Task: estimate the GGA-PBE result for a $\mathrm{B_{Si}}$ center (site 1 of 8) in monoclinic Si$_8$C$_7$Ge in Pm, monoclinic (1/16 substitution).
Answer: cell parameter a 7.617 Å, lattice parameter b 3.099 Å, unit cell dimension c 7.653 Å, average bond length at the dopant site (4 nearest neighbors) 1.811 Å and relative change in volume per atom -2.323 %

Q: What does rev-vdW-DF2 give for ordered MoS0.25Se0.25Te1.5 in #6?
A: The calculated largest gap near E$_F$ is 0.416 eV and the calculated occupied-unoccupied gap is 0.416 eV.

Q: What does PET-MAD-S 1.6 (machine-learned potential) give for the (100) surface of Cd5S4Se in Imm2 (6.2 Å film)?
A: The E$_{surf}$ is 0.47 J/m2.

Task: estimate the GGA-PBE result for a $\mathrm{Va_{Sn}}^{0}$ center in zincblende Sn$_{0.5}$Ge$_{0.5}$ (germanium-rich, 32 atoms/cell).
Answer: ΔE$_f$ 2.56 eV

Task: estimate the GGA-PBEsol result for the (10-10) surface of WTiN2 in P-3m1 (4.9 Å film).
Answer: E$_{vac}$ − E$_F$ 4.33 eV

Task: estimate the GGA-PBE result for orthorhombic TaRuO$_4$(100) in Cmmm, orthorhombic (film thickness 6.4 Å).
Answer: calculated band gap 0.00 eV

Task: estimate the r²SCAN result for orthorhombic Al$_3$P$_2$As(010) in Imm2, orthorhombic (film thickness 5.9 Å).
Answer: calculated band gap 0.50 eV

Task: estimate the GGA-PBEsol result for a neutral Mo vacancy (next to 3 S and 3 Se) in Mo2S3Se in Pmn21 (24-atom cell).
Answer: calculated occupied-unoccupied gap 0.000 eV

Task: estimate the GGA-PBEsol result for orthorhombic RhCo$_2$ in Immm, orthorhombic.
Answer: cell parameter a 2.581 Å, lattice parameter b 3.539 Å, unit cell dimension c 7.704 Å, calculated density 10.42 g cm⁻³, mean nearest-neighbour distance 2.514 Å and min. internuclear distance 2.504 Å

Q: What does GGA-PBE give for Ga substituting for Si in FeB-type TiSi in Pnma (1 in 16) (remark: doubtful: it includes the strain energy of another functional's geometry)?
A: The substitution energy E$_{sub}$ is 0.67 eV.

Task: estimate the PET-OMat-S (machine-learned potential) result for TaNbAsP in Imm2.
Answer: V/N 16.9 A^3/atom

Q: What does LDA give for the (11-20) surface of Ag2F in P-3m1 (4.3 Å film)?
A: The mean nearest-neighbour distance is 2.356 Å, the vertical distance between the film's topmost and bottommost nuclei is 2.977 Å and the min. internuclear distance is 2.296 Å.

Q: What does PET-OMat-S (machine-learned potential) give for Bi substituting for Te (next to 1 Ti and 2 V) in a sheet of TiVTe4 (1 in 24)?
A: The substitution energy E$_{sub}$ is 1.19 eV.

Task: estimate the GGA-PBEsol result for orthorhombic HfZrTi$_6$O$_{16}$ in Pmmm, orthorhombic.
Answer: heat of formation -3.17 eV per atom

Q: What does GGA-PBEsol give for YScInN3 in Imm2?
A: The calculated min. direct gap is 1.442 eV.

Q: What does GGA-PBE give for rhombohedral CoAg(11$\bar{2}$0) in R$\bar{3}$m, rhombohedral (film thickness 5.4 Å)?
A: The E$_{surf}$ is 1.10 J/m2.